[HSE06 ΔSCF on r2SCAN+rVV10 geometries] aminated monoclinic HfO2(001) (bridging NH2: 3.8 nm⁻², bridging OH: 3.8 nm⁻²), O atom (bonded to Mo; accepting an H bond from N; one of 2 alike) of intact adsorbed MoO2Cl2, surface concentration Γ = 0.95 nm⁻² (remark: its lab check passed, but had no case like this; the surface is metastable, as it has a lower form): binding energy E_b of the oxygen 1s level with respect to the vacuum level of the surface without adsorbates (calibrated to one measured line) = 535.35 eV, O 1s relative binding energy (substrate line set to zero) = 0.66 eV